Li$_{2}$(N$_{2}$H$_{4}$)(BH$_{4}$)$_{2}$ in P2$_{1}$2$_{1}$2$_{1}$ | r²SCAN+rVV10 | nearest neighbours (N–H) 1.02 Å | nearest neighbours (B–H) 1.21 Å | nearest neighbours (Li–H) 1.94 Å
FrNbF$_{6}$ in P4$_{2}$/mcm | HSE06 | calculated least direct gap 7.60 eV | calculated band gap with spin-orbit coupling 7.03 eV | calculated least direct gap with spin-orbit coupling 7.05 eV
Ca2Rh4InGa3 in P-4m2 | r2SCAN | mean Bader basin volume (Ca) 13.8 Å³ | mean Bader basin volume (Rh) 23.2 Å³ | mean Bader basin volume (In) 19.7 Å³ | mean Bader basin volume (Ga) 16.1 Å³
InSn$_{4}$ in Cmmm | r2SCAN | nearest neighbours (In–In) 3.03 Å | nearest neighbours (Sn–Sn) 3.03 Å
ludwigite-type Ni$_{2}$GaO$_{2}$(BO$_{3}$) | r²SCAN+U | shear modulus 86.9 GPa | Young's modulus 227 GPa | Poisson ratio 0.31 | density 5.53 g/cm³ | hydrostatic bulk modulus 196 GPa | universal anisotropy index 0.78
HoErO$_{2}$S in P3m1 | r2SCAN (remark: 4f levels left out) | calculated least direct gap 3.68 eV
Li$_{2}$RuTeO$_{6}$ in Pnn2 | r2SCAN | field gradient Vzz (Ru) 17.9 ×10²¹ V/m² | field gradient's asymmetry (Ru) 0.33 | quadrupole coupling size (Ru) 199 MHz | highest NQR line (Ru) 58.5 MHz | field gradient Vzz (Te) 5.18 ×10²¹ V/m² | field gradient's asymmetry (Te) 0.89
Ge$_{2}$SiS$_{4}$ in P2$_{1}$/c | r²SCAN+rVV10 | shear modulus 11.2 GPa | Young's modulus 27.7 GPa | Poisson ratio 0.24 | density 3.07 g/cm³ | hydrostatic bulk modulus 16.7 GPa | universal anisotropy index 1.3
ScHfGa$_{2}$ in P4/mmm | r2SCAN | states at Fermi level with spin-orbit coupling 0.63 per eV per atom
Zr$_{2}$ZnGa$_{3}$ in R$\bar{3}$m | r2SCAN | formation energy -0.56 eV per atom
Fe2PdCl8 in C2/m | r²SCAN+U+rVV10 | electron mass (along b) 9.9 m_e
KEuPSe$_{4}$ in P2$_{1}$/m | r²SCAN+rVV10 shifted to the HSE06 gap | calculated onset above band gap 0.07 eV | onset of direct absorption at 10 per μm 1.71 eV | direct absorption at 589 nm 13 per μm | efficiency of an ideal solar cell 0.5 μm thick by direct absorption 26.4 %
Ca$_{2}$ZnIn$_{3}$ in Cm | r2SCAN | states at the Fermi level per eV per atom of its element (Ca 3d) 0.32 | states at the Fermi level per eV per atom of its element (Zn 3d) 0.009 | states at the Fermi level per eV per atom of its element (In 5s) 0.039 | states at the Fermi level per eV per atom of its element (In 5p) 0.34
Na$_{4}$LiCe$_{3}$S$_{8}$ in R$\bar{3}$m | r2SCAN | magnetic moment 0.06 μB per atom
Ag$_{2}$AuGa$_{2}$ in C2/c | r2SCAN | colour CIELAB (L*) 88 | colour CIELAB (a*) -1 | colour CIELAB (b*) -1 | colour CIELAB (C*) 1
K$_{2}$LaYTe$_{4}$ in P2/m | r²SCAN + SOC | valence spin splitting 0.00 meV | valence spin splitting coefficient α 0.00 eV Å | conduction spin splitting 0.00 meV | conduction spin splitting coefficient α 0.00 eV Å